Simulation summary

Compound & Space group & Case & Theory & Remark & Result \\
\hline
gas-phase reaction Fe(C5Me5)2 → Fe(C5Me5) + C5Me5 & - & - & ωB97M-V//PBE0-D3(BJ) & not checked against measurements; the functionals disagree widely & reaction enthalpy for bond cleavage at 298 K 444.0 kJ mol⁻¹; ΔG$_{rxn}$ at 298 K and 1 bar 356 kJ mol⁻¹; ΔG$_{rxn}$ at 500 K and 1 bar 299 kJ mol⁻¹; ΔG$_{rxn}$ at 700 K and 1 bar 244 kJ mol⁻¹ \\
NbRh3 & P63/mmc & (10-11) top surface, current in that plane and perpendicular to [-12-10], single crystal with fully diffuse surfaces & r²SCAN + a Boltzmann size-effect model & not checked against measurements; its bulk resistivity comes from a calculation that missed its lab check & square-wire resistivity at 295 K and 5 nm linewidth 32.4 μΩ cm; square-wire resistivity at 295 K and 10 nm linewidth 21.3 μΩ cm; square-wire resistivity at 295 K and 20 nm linewidth 15.7 μΩ cm \\
SiH(CH$_3$)$_2$* → SiHCH$_3$* + CH$_3$* on Ru(0001) & - & - & rev-vdW-DF2 & not checked against measurements; a bond is so stretched that an adsorbate may be little more than its pieces & reaction energy relative to isolated adsorbed species, without coadsorbate interactions -0.49 eV \\
gas-phase dissociative electron attachment e⁻ + TeH(OEt) → TeH + OEt⁻ & - & - & ωB97M-V//ωB97X-D3(BJ) & not checked against measurements & thermodynamic energy threshold E$_{thr}$ at 0 K 0.38 eV \\
cubic SrTiO3 & Pm-3m & W on Sr's site & r²SCAN with HSE06 band edges & a further charge may be stable & most positive thermodynamically stable charge state 4 e; lowest value of q among the stable charge states 1 e \\
α-quartz silica & - & (B$_{Si}$ + V$_{O}$) complex, net spin 1 μB at charge 0 and 0 μB at charge -1 & DD-r²SCAN & the pair isn't bound at some charges; one vibration describes it poorly; such values missed their lab check & electron–phonon coupling strength (Huang–Rhys factor) in charge state 0, from the geometry of charge state -1 140; effective harmonic phonon energy of the q = 0 potential energy curve in the 0/-1 configuration coordinate diagram 22 meV; electron–phonon coupling strength (Huang–Rhys factor) in charge state -1, from the geometry of charge state 0 51; effective harmonic phonon energy of the q = -1 potential energy curve in the 0/-1 configuration coordinate diagram 31 meV; luminescence band width at 0 K for capture of an electron by the defect with charge 0 0.52 eV; spectral width of the emission at T = 0 K (h⁺ capture, initial q = -1) 0.69 eV \\
the gas-phase reaction BH2(NHMe) → BH + MeNH2 & - & - & transition-state theory on CCSD(T)//PBE0-D3(BJ) & not checked against measurements; the saddle lies below the separated products & base-10 logarithm of the high-pressure limiting rate constant (in s⁻¹) at 200 °C -36.1; base-10 logarithm of the high-pressure limiting rate constant (in s⁻¹) at 300 °C -27.2; base-10 logarithm of the high-pressure limiting rate constant (in s⁻¹) at 400 °C -21.1 \\
molybdenite (molybdenum disulfide) & P6$_3$/mmc & Pb$_{Mo}$ defect, with the pure elements as reservoirs & r²SCAN+rVV10 with HSE06 band edges & not checked against measurements & defect formation energy E^f for a mid-gap Fermi level 6.45 eV; stable charge state q at midgap E$_F$ -1 e \\
amorphous In-Ga-Zn oxide (In:Ga:Zn = 1:3:6) & - & Ga atom (bonded to 4 O; to 5 O without the defect; 1.84 Å from the defect) at an O vacancy (charge +2; the missing O was bonded to 1 Ga and 2 Zn; nearest metals Ga at 1.8 Å, Zn at 2.6 Å, Zn at 3.0 Å, Zn at 3.3 Å and Zn at 3.5 Å) & LAK on r²SCAN geometries & such values missed their lab check; a learned potential made the glass; includes a lasting rearrangement of the glass & ⁷¹Ga NMR quadrupolar coupling parameter C_Q -12.4 MHz \\
polar orthorhombic (Pca21) Hf0.5Zr0.5O2 with Gd on 18.8% of the cation sites and compensating vacancies on 4.69% of the O sites & - & stress-free, one quasi-random Hf13Zr13Gd6O61 cell & PBEsol & the polar phase is strongly distorted; a more distorted form of the stress-free polar phase is lower & average low-frequency dielectric constant at constant strain 26.9; ε$_{aa}$(0) at fixed strain, a being the long axis 22.6; static dielectric constant along b at fixed strain 26.1; low-frequency dielectric constant along [001], the polar axis, at constant strain 32.2 \\
rutile cell of 8 TiO$_2$ formula units with 1 Ti replaced with Mg and 1 O atom removed & - & lowest arrangement found, (001) film at -2% biaxial strain, space group Cm, the ideal rutile cell's axes a ≤ b & r²SCAN+rVV10 & not checked against measurements; undoped rutile TiO2 comes out much too soft; includes local shifts around the defects & average polar displacement of Ti along a 0.005 Å; mean polar off-centring of titanium along the b axis 0.005 Å; mean Ti polar displacement along the c axis 0.094 Å \\
gas-phase reaction ReO3Br → ReO3 + Br & - & - & a collision-limit estimate on ωB97M(2)//PBE0-D3(BJ) & not checked against measurements & maximum possible log10 k∞ at 200 °C, k∞ in s⁻¹ -21.9; maximum possible log10 k∞ at 300 °C, k∞ in s⁻¹ -15.2; maximum possible log10 k∞ at 400 °C, k∞ in s⁻¹ -10.4 \\